- monoclinic ZrO2 (P21/c), In on Zr's site, net spin 1 μB at charge 0 and 0 μB at charge -1: DD-r²SCAN (remark: the same atoms are lower as another defect) mass-weighted displacement ΔQ between the charge states (0/-1) 2.74 amu^½ Å, largest displacement of an atom between the charge states (0/-1) 0.20 Å
- beta-silicon nitride, germanium replacing nitrogen, on the N site with 3 Si neighbours at a mean 1.73 Å, net spin 1 μB at charge 0 and 0 μB at charge -1, in a metastable form at charge -1: DD-r²SCAN (remark: one charge is never the lowest (negative U)) mass-weighted displacement ΔQ between the charge states (0/-1) 0.92 amu^½ Å, largest displacement of an atom between the charge states (0/-1) 0.13 Å
- 4H-SiC (P63mc), Rh on Si's site, on the hexagonal site of Si, net spin 1 μB at charge 0 and 2 μB at charge -1: DD-r²SCAN mass-weighted displacement ΔQ between the charge states (0/-1) 0.70 amu^½ Å, largest displacement of an atom between the charge states (0/-1) 0.09 Å
- monoclinic hafnium oxide (P2$_{1}$/c), molybdenum replacing hafnium, net spin 2 μB at charge 0 and 3 μB at charge -1: HISS mass-weighted displacement ΔQ between the charge states (0/-1) 2.98 amu^½ Å, largest displacement of an atom between the charge states (0/-1) 0.30 Å
- diamond cubic silicon (Fd$\bar{3}$m), zinc–vacancy pair, net spin 0 μB at charge 0 and 1 μB at charge -1: r2SCAN (remark: it has rearranged away from the named sites) mass-weighted displacement ΔQ between the charge states (0/-1) 0.49 amu^½ Å, largest displacement of an atom between the charge states (0/-1) 0.02 Å
- InGaZnO$_{4}$ (IGZO) (P2/m), nitrogen interstitial, with its cations ordered, net spin 0 μB at charge +3 and 1 μB at charge +2: DD-r²SCAN (remark: an unsure charge correction) mass-weighted displacement ΔQ between the charge states (+3/+2) 3.46 amu^½ Å, largest displacement of an atom between the charge states (+3/+2) 0.16 Å
- zinc-blende SiGe (F$\bar{4}$3m), boron interstitial, an ordered alloy, net spin 1 μB at charge 0 and 0 μB at charge -1, in a metastable form at charge 0: HISS (remark: one charge is never the lowest (negative U)) mass-weighted displacement ΔQ between the charge states (0/-1) 4.33 amu^½ Å, largest displacement of an atom between the charge states (0/-1) 0.46 Å
- oxygen interstitial near the heterointerface of an amorphous SiO$_{2}$ film on amorphous InGaZnO$_{4}$, 3.2 Å into the amorphous InGaZnO4 from interface 2, bonded to 2 In + 1 O at charge +1, bonded to 3 In + 1 Zn at charge -2: HSE06 (remark: one site in one model; the glass itself may hold the carrier; includes a wider rearrangement of the stack; this method missed its lab check; includes rebonding) mass-weighted displacement ΔQ between the charge states (0/-2) 25.6 amu^½ Å
- α-quartz SiO2 (P3221), interstitial Ag, net spin 0 μB at charge +1 and 1 μB at charge 0: r2SCAN (remark: one charge is never the lowest (negative U)) mass-weighted displacement ΔQ between the charge states (+1/0) 11.86 amu^½ Å, largest displacement of an atom between the charge states (+1/0) 0.97 Å
- sinoite (disilicon dinitride oxide), hydrogen interstitial, net spin 0 μB at charge +1 and 1 μB at charge 0: r2SCAN (remark: one charge is never the lowest (negative U)) mass-weighted displacement ΔQ between the charge states (+1/0) 2.05 amu^½ Å, largest displacement of an atom between the charge states (+1/0) 1.31 Å
- wurtzite GaN (P63mc), vacancy of Ga next to a vacancy of N, net spin 0 μB at charge 0 and 1 μB at charge -1: HSE06 mass-weighted displacement ΔQ between the charge states (0/-1) 8.18 amu^½ Å, largest displacement of an atom between the charge states (0/-1) 0.56 Å
- α-alumina, interstitial oxygen, net spin 1 μB at charge +1 and 0 μB at charge 0: r2SCAN mass-weighted displacement ΔQ between the charge states (+1/0) 4.03 amu^½ Å, largest displacement of an atom between the charge states (+1/0) 0.58 Å
- A-lanthanum oxide, missing oxygen atom, on the O site with 6 La neighbours at a mean 2.73 Å, net spin 0 μB at charge +2 and 1 μB at charge +1, in a metastable form at charge +2: DD-r²SCAN mass-weighted displacement ΔQ between the charge states (+2/+1) 4.05 amu^½ Å, largest displacement of an atom between the charge states (+2/+1) 0.23 Å